Ti6GaBSb (P-6)
functional: PBE
ΔHf: -0.50 eV atom⁻¹

rhombohedral BiMnO3 (R3c), cell parameters taken from BiNiO3
functional: vdW-DF-C09
density of states N(E) averaged over approximately EF ± 0.2 eV: 0.356 states/eV per atom
spin polarization near the Fermi level: -15.17 %
max. atomic spin moment ms: 3.327 μB
experimental value: unstrained BiMnO3 (monoclinic perovskite, C2): ordered moment = 3.2 μB (for Mn, 20 K, neutron powder diffraction)

chalcopyrite AgGaS2 (I-42d)
functional: PBE0@PBE
theoretical VBM–CBM gap: 2.88 eV
experimental value: band gap = 2.7 eV

Y2SrTiO6 (R32)
functional: PBEsol
electron effective mass m*: 0.99 mₑ

hexagonal HoCo6Ge6 (P6/mmm)
functional: PBE
lattice constant a: 5.093 angstrom
length of lattice vector c: 7.838 angstrom

rhombohedral PbTiO3 (R3m), uniaxial [0001] strain of -2%
functional: GW (G₀W₀@PBE)
theoretical VBM–CBM gap: 3.51 eV

GaAlN2 (P3m1), at 20 GPa
functional: PET-OMAD-S+D3(BJ) (machine-learned potential)
mean atomic volume: 9.9 Å³/atom

trigonal ordered In0.25Ga0.75Te0.5Se0.5 (P3m1)
functional: PBE+D4
harmonic average of the effective mass of holes over crystal directions: 0.144 mₑ

trigonal ordered Ga0.5In0.5Sb (P3m1)
functional: revPBE
mean atomic volume: 34.6 Å³/atom

hexagonal MnVS4 (P-6m2)
functional: PBE+D3(BJ)
density of states N(E) averaged over approximately EF ± 0.2 eV: 0.647 states/eV per atom
spin polarization near the Fermi level: 22.62 %
max. atomic spin moment ms: 1.126 μB

YAl2 (Fd-3m), +1% biaxial strain in the (001) plane
functional: PBEsol
ρ_calc: 3.924 g/cc
mean NN distance: 2.924 angstrom
minimum distance from Al to its nearest neighbors: 2.769 angstrom
longest Al bond length in the first coordination shell: 2.788 angstrom
strain along the (001) plane normal: -0.379 %
experimental value: unstrained YAl2 (Fd-3m): density = 3.933 g/cm³ (X-ray density)

monoclinic ordered FeS0.5Se0.5 (P2_1/m)
functional: r2SCAN
remark: doubtful: it includes the strain energy of another functional's geometry
ΔHf: -0.28 eV atom⁻¹

Cd2MoC2 (Imm2)
functional: PBEsol
ΔHf: 1.00 eV atom⁻¹

Cd2LiGe (F-43m), at 1.5 GPa
functional: r2SCAN+D3(BJ)
density of states N(E) averaged over approximately EF ± 0.2 eV: 0.341 states/eV per atom
Fermi velocity averaged over the Fermi surface: 10.09 10⁵ m/s

trigonal In3AlGa2N6 (P31m)
functional: PBEsol
remark: doubtful: it includes the strain energy of another functional's geometry
ΔHf: -0.34 eV atom⁻¹

CdMnSSe (P3m1), spins ferromagnetic
functional: vdW-DF-C09
magnetic moment per atom: 1.25 μB/atom

triclinic MnIrB2P2 (P1)
functional: PET-OMat-S (machine-learned potential)
remark: doubtful: this method may have relaxed the cell to another structure than the given one
ΔHf: -0.09 eV atom⁻¹

trigonal ordered In0.25Ga0.75Se0.75S0.25 (P3m1), uniaxial [0001] strain of +1.5%
functional: GW (G₀W₀@PBE)
theoretical VBM–CBM gap: 1.79 eV

WTaC2 (P4/mmm)
functional: PBE
mean atomic volume: 10.9 Å³/atom

GeIn2S2Te2, atomically thin sheet, cell parameters taken from GeBi2S2Te2
functional: PBE
density of states N(E) averaged over approximately EF ± 0.2 eV: 0.279 states/eV per atom

TiNi (R-3m), at 9 GPa
functional: PBE
density of states N(E) averaged over approximately EF ± 0.2 eV: 1.157 states/eV per atom
Fermi velocity averaged over the Fermi surface: 3.124 10⁵ m/s

hexagonal Ca3Au3SbPAs (P-6), cell parameters taken from Ca3Ag3SbPAs
functional: PBEsol
theoretical VBM–CBM gap: 0.00 eV

1T-ZrSe2 (P-3m1)
functional: rev-vdW-DF2
shear modulus (VRH average): 24.20 GPa
Young's modulus E in the Hill approximation: 58.48 GPa
elastic stiffness c11: 109.2 GPa
elastic stiffness c12: 22.30 GPa
elastic stiffness c13: 8.68 GPa

monoclinic Pt3PdGe2Si2 (Pm), at a pressure of 8 GPa
functional: r2SCAN
density of states N(E) averaged over approximately EF ± 0.2 eV: 0.229 states/eV per atom